Computed values

orthorhombic YScAl2N4 (Cmmm)
functional: GGA-PBEsol
remark: doubtful: it includes the strain energy of another functional's geometry
energy of mixing from YSc3N4 and YAl3N4 in the Cmmm structure: 159.4 meV/atom

orthorhombic HfZrO4 (Pmmn), (010) face, 5.4 Å thick layer
functional: HSE06@PBE
calculated band gap: 4.41 eV

InGaP2 (Pmn21)
functional: PET-OMat-S+D3(BJ) (machine-learned potential)
volume: 22.7 Å³ per atom

orthorhombic AuCuSn8 (C222), (010) face, 17.7 Å thick layer
functional: RPBE
surface energy: 0.31 J/m²

monoclinic OsCoSb4 (P2/m), (110) face, 11.3 Å thick layer
functional: GGA-PBEsol
calculated band gap: 0.00 eV

GaAl4P5 (I-4), neutral Al vacancy, 30-atom cell
functional: revPBE
net spin moment of the cell: 2.999 μB
largest spin moment on one atom: 0.219 μB

Janus PtSSe, atomically thin sheet, 3 layers thick
functional: r²SCAN
remark: doubtful
ionization potential: 5.84 eV

In2GaAlAs4 (Cm), (010) surface, 8.4 Å film
functional: GGA-PBE
mean distance to the nearest neighbour: 2.521 Å
distance between the film's outermost nuclei: 6.996 Å
shortest distance between two atoms: 2.457 Å

monoclinic Ta6O (C2/m), neutral O vacancy (VO), 28-atom host supercell, Ta-rich regime
functional: SevenNet-0 (machine-learned potential)
formation energy: 0.53 eV

trigonal CdZnO2 (P3m1), (11-20) face, 8.4 Å thick layer
functional: SevenNet-0 (machine-learned potential)
surface energy: 0.58 J/m²

GeSb2Te4 (R3m), sheet, 2 layers
functional: GGA-PBEsol
remark: doubtful
work function: 5.19 eV

orthorhombic NiCuAl (Imm2)
functional: r²SCAN
density of states within about 0.4 eV of the Fermi level: 0.400 states/eV per atom

tetragonal ZrGeSb (P4/nmm)
functional: GGA-PBEsol
calculated band gap: 0.00 eV

orthorhombic TiSiO4 (Cmmm), (100) face, 9.4 Å thick layer
functional: GGA-PBE
electron affinity: 6.70 eV

trigonal WMo3S7Se (P3m1), S-site Cl (ClS) (site 2 of 7), substituted fraction x = 1/28
functional: PBE+D3(BJ)
calculated widest gap near the Fermi level: 0.562 eV
calculated gap between filled and empty levels: 0.000 eV

zinc-blende GaSb (F-43m)
functional: GGA-PBE
volume: 30.0 Å³ per atom